Computed values

Task: estimate the DFT (PBEsol) result for rhombohedral ZrHfCSe (space group R3m, rhombohedral) (remark: doubtful: the smearing may have much effect on the result).
Answer: density of states at the Fermi energy 0.271 states/eV per atom

Task: estimate the AM05 result for C54 NbSi2 (space group Fddd).
Answer: density of states at the Fermi energy 0.325 states/eV per atom

Task: estimate the r2SCAN meta-GGA result for cubic MoIn (space group Pm-3m, cubic).
Answer: density of states at the Fermi energy 0.895 states/eV per atom and mean magnitude of the group velocity on the Fermi surface 5.063 10⁵ m/s

Task: estimate the DFT (PBE) result for tetragonal InYN2 (space group P4/mmm, tetragonal).
Answer: density of states at the Fermi energy 0.027 states/eV per atom

Q: What does DFT (PBEsol) give for tetragonal NbTiO4 (space group I-4m2, tetragonal) (P = 5 GPa)?
A: The density of states at the Fermi energy is 0.656 states/eV per atom.

Task: estimate the DFT (PBEsol) result for TiNi (space group P4/nmm) (+3% biaxial strain in the (001) plane).
Answer: density of states at the Fermi energy 1.393 states/eV per atom, mean magnitude of the group velocity on the Fermi surface 2.008 10⁵ m/s, ΔE vs. the undeformed cell 16.52 meV per atom and half-trace of the in-plane stress tensor (compression negative) 6.387 GPa

Task: estimate the WC result for hexagonal MoNbS4 (space group P-6m2, hexagonal) (under biaxial strain of +3% in the (0001) plane, other dimensions fixed).
Answer: density of states at the Fermi energy 0.477 states/eV per atom

Q: What does DFT (PBEsol) give for CoB (space group Pnma)?
A: The density of states at the Fermi energy is 0.099 states/eV per atom.

Q: What does DFT (PBE) give for orthorhombic TiWO4 (space group Cmmm, orthorhombic) (+2.25% uniaxial deformation along [001])?
A: The density of states at the Fermi energy is 0.676 states/eV per atom, the ΔE vs. the undeformed cell is 4.389 meV per atom and the applied uniaxial stress (σ > 0 for tension) is 5.517 GPa.

Q: What does revTPSS give for orthorhombic VWS4 (space group Cmmm, orthorhombic)?
A: The density of states at the Fermi energy is 0.756 states/eV per atom, the spin polarisation of the electronic states near the Fermi level is 3.30 % and the maximum spin magnetic moment on a single atom is 0.695 μB.

Q: What does DFT (PBE) give for orthorhombic ZrSrSi2 (space group Amm2, orthorhombic) (biaxially strained by +1% in the (001) plane)?
A: The density of states at the Fermi energy is 0.533 states/eV per atom and the mean magnitude of the group velocity on the Fermi surface is 3.855 10⁵ m/s.

Task: estimate the DFT (PBE) result for ZrMoP (space group P-62m).
Answer: density of states at the Fermi energy 0.437 states/eV per atom

Task: estimate the DFT (PBE) result for HfN (space group P63/mmc) (-0.5% biaxial strain in the (0001) plane).
Answer: density of states at the Fermi energy 0.288 states/eV per atom, ΔE vs. the undeformed cell 1.269 meV per atom and half-trace of the in-plane stress tensor (compression negative) -3.136 GPa

Q: What does revPBE give for TaNbSi2 (space group R-3m)?
A: The density of states at the Fermi energy is 0.599 states/eV per atom and the mean magnitude of the group velocity on the Fermi surface is 5.618 10⁵ m/s.

Task: estimate the WC result for hexagonal ordered Ta0.5Nb0.5C (space group P-6m2, hexagonal) (P = 3 GPa) (remark: doubtful).
Answer: density of states at the Fermi energy 0.395 states/eV per atom and mean magnitude of the group velocity on the Fermi surface 4.454 10⁵ m/s

Q: What does TPSS give for NbSnS2Se2 (space group P-6m2) (at 6 GPa) (remark: doubtful)?
A: The density of states at the Fermi energy is 0.437 states/eV per atom.